Simulation summary

Crystal; Symmetry; Case; Method; Lattice constant a [Å]; Lattice constant c [Å]; Density [g/cm³]; Mean distance to the nearest neighbour [Å]; Shortest distance from La to its first shell of neighbours [Å]; Longest distance from La to its first shell of neighbours [Å]; expt.
CaLa2S4 (calcium lanthanum sulfide); I-42d, tetragonal; (001) biaxial strain, ε = +1%; DFT (PBEsol); 8.632; 8.537; 4.658; 2.883; 2.881; 3.128; unstrained CaLa2S4 (I-43d): density 4.61 g/cm³